First-principles data

Calculations on Sr4Ni3PdIn4 in Pm (+2% biaxial strain in the (010) plane, other dimensions held) with r²SCAN yield an average nearest-neighbor distance ⟨dNN⟩ of 2.889 angstrom, a shortest In–X distance (X in the first shell) of 2.716 angstrom and a maximum distance from In to its first-shell neighbors of 2.976 angstrom. Calculations on G-phase Al12Mn (under uniaxial strain of +1.5% in the [111] direction, other dimensions fixed) with r²SCAN yield an average nearest-neighbor distance ⟨dNN⟩ of 2.651 angstrom, a shortest Al–X distance (X in the first shell) of 2.640 angstrom and a maximum distance from Al to its first-shell neighbors of 2.918 angstrom.